DFT results

formula & system & functional & remark & Fermi level above E$_{V}$ at which the stable charge state changes between 0 and -1, with -2% biaxial strain in the (001) plane [eV] \\
\hline
tetragonal rutile stannic oxide & Fe$_{\mathrm{Sn}}$ defect, in its lowest form at each charge & HSE & the supercell may bias an open shell's anisotropy; it may have changed its form; not checked against measurements & 1.147 \\